[HSE06] wurtzite gallium nitride (P63mc, No. 186), pair made of a B-on-Ga substitution and a Zn-on-Ga substitution, lowest formation energy configuration for each q (remark: not checked against measurements): Ω_rel at q = 0 = -4.8 Å³, biaxial strain coefficient of the formation energy, (001) plane, tensile strain positive, charge state q = 0 = 39 meV/%, strain derivative of the defect formation energy for uniaxial stress along [100] (tensile strain positive), charge state 0, minimum over defect orientations = -10 meV/%, maximum ∂E_form/∂ε over orientations, uniaxial tension along [100] with lateral relaxation, charge state 0 = 53 meV/%
[DD-r2SCAN] monoclinic hafnium oxide (P21/c, No. 14), pair made of a La-on-Hf substitution and Li in an interstitial position, lowest formation energy configuration for each q (remark: not checked against measurements): defect relaxation volume in charge state +2 at EF = E_VBM = 13.5 Å³, charge-state +2 relaxation volume, Fermi level pinned to the conduction band edge = 16.0 Å³
[HSE06] quartz (silica) (P3221, No. 154), pair made of an Al-on-Si substitution and a Ga-on-Si substitution, lowest formation energy configuration for each q (remark: not checked against measurements): defect relaxation volume in charge state -1 at EF = E_VBM = 19.1 Å³, charge-state -1 relaxation volume, Fermi level pinned to the conduction band edge = 2.3 Å³
[HSEsol] HfSiO4 (I41/amd), Al on Si's site next to F on O's site, in its lowest form at each charge (remark: not checked against measurements): Ω_rel at q = 0 = 4.1 Å³, biaxial strain coefficient of the formation energy, (001) plane, tensile strain positive, charge state q = 0 = -31 meV/%, strain derivative of the defect formation energy for uniaxial stress along [100] (tensile strain positive), charge state 0, minimum over defect orientations = -42 meV/%, maximum ∂E_form/∂ε over orientations, uniaxial tension along [100] with lateral relaxation, charge state 0 = 13 meV/%
[DD-r2SCAN] 4H-SiC (P63mc), Ga on Si's site next to Ga on Si's site, in its lowest form at each charge (remark: not checked against measurements): defect relaxation volume in charge state -1 at EF = E_VBM = 8.7 Å³, charge-state -1 relaxation volume, Fermi level pinned to the conduction band edge = 8.2 Å³, strain derivative of the defect formation energy, dE_f/dε, for biaxial tension in the (001) plane, q = -1, EF at the VBM = -155 meV/%, minimum ∂E_form/∂ε over orientations, uniaxial tension along [100] with lateral relaxation, charge state -1, Fermi level at Ev = -95 meV/%, maximum strain derivative of the defect formation energy over orientations, uniaxial tension along [100], charge state -1, Fermi level at the VBM = 5 meV/%
[DD-r2SCAN] wurtzite aluminum nitride, pair made of a Mg-on-Al substitution and a Ti-on-Al substitution, lowest formation energy configuration for each q (remark: not checked against measurements): defect relaxation volume in charge state +1 at EF = E_VBM = 8.0 Å³, charge-state +1 relaxation volume, Fermi level pinned to the conduction band edge = 15.1 Å³, strain derivative of the defect formation energy, dE_f/dε, for biaxial tension in the (001) plane, q = +1, EF at the VBM = -160 meV/%, minimum ∂E_form/∂ε over orientations, uniaxial tension along [100] with lateral relaxation, charge state +1, Fermi level at Ev = -58 meV/%, maximum strain derivative of the defect formation energy over orientations, uniaxial tension along [100], charge state +1, Fermi level at the VBM = -57 meV/%
[HSE06] zinc blende gallium arsenide (F-43m, No. 216), pair made of a Si-on-As substitution and a Te-on-As substitution, lowest formation energy configuration for each q: Ω_rel at q = 0 = 11.8 Å³, minimum dE_f/dε over defect orientations for biaxial tensile strain in the (001) plane, charge state 0 = -62 meV/%, (dE_f/dε_∥)_max over orientations, (001) biaxial strain, tension positive, q = 0 = -60 meV/%, slope of defect formation energy vs. axial tensile strain, uniaxial stress in the [110] direction, q = 0 = -30 meV/%
[r²SCAN] cubic yttrium oxide (Ia-3, No. 206), pair made of a Ge-on-Y substitution and a Zr-on-Y substitution, lowest formation energy configuration for each q (remark: not checked against measurements): Ω_rel at q = 0 = -3.2 Å³, minimum dE_f/dε over defect orientations for biaxial tensile strain in the (001) plane, charge state 0 = -28 meV/%, (dE_f/dε_∥)_max over orientations, (001) biaxial strain, tension positive, q = 0 = 72 meV/%, strain derivative of the defect formation energy for uniaxial stress along [110] (tensile strain positive), charge state 0, minimum over defect orientations = -20 meV/%, maximum ∂E_form/∂ε over orientations, uniaxial tension along [110] with lateral relaxation, charge state 0 = 62 meV/%
[HSE06] diamond-cubic Ge (Fd-3m), S on Ge's site next to Sn on Ge's site, in its lowest form at each charge: defect relaxation volume in charge state +1 at EF = E_VBM = 15.1 Å³, charge-state +1 relaxation volume, Fermi level pinned to the conduction band edge = 23.2 Å³, strain derivative of the defect formation energy, dE_f/dε, for biaxial tension in the (001) plane, q = +1, EF at the VBM = -89 meV/%, minimum ∂E_form/∂ε over orientations, uniaxial tension along [110] with lateral relaxation, charge state +1, Fermi level at Ev = -56 meV/%, maximum strain derivative of the defect formation energy over orientations, uniaxial tension along [110], charge state +1, Fermi level at the VBM = -30 meV/%
[DD-r2SCAN] hexagonal germanium dioxide, pair made of a F-on-O substitution and a F-on-O substitution, lowest formation energy configuration for each q (remark: the pair may not be bound; not checked against measurements): defect relaxation volume in charge state -2 at EF = E_VBM = 0.2 Å³, charge-state -2 relaxation volume, Fermi level pinned to the conduction band edge = -15.0 Å³, strain derivative of the defect formation energy, dE_f/dε, for biaxial tension in the (001) plane, q = -2, EF at the VBM = -47 meV/%, minimum ∂E_form/∂ε over orientations, uniaxial tension along [100] with lateral relaxation, charge state -2, Fermi level at Ev = -26 meV/%, maximum strain derivative of the defect formation energy over orientations, uniaxial tension along [100], charge state -2, Fermi level at the VBM = -12 meV/%
[DD-r2SCAN] sapphire (alumina), pair made of a Ca-on-Al substitution and an Al monovacancy, lowest formation energy configuration for each q (remark: not checked against measurements): defect relaxation volume in charge state -3 at EF = E_VBM = 18.3 Å³, charge-state -3 relaxation volume, Fermi level pinned to the conduction band edge = -5.9 Å³
[HSE06] rhombohedral perovskite lanthanum aluminate, Ca-on-La substitution, lowest formation energy configuration for each q (remark: rough, as the host's stress is far from linear; not checked against measurements): defect relaxation volume in charge state +1 at EF = E_VBM = -1.2 Å³, charge-state +1 relaxation volume, Fermi level pinned to the conduction band edge = -2.7 Å³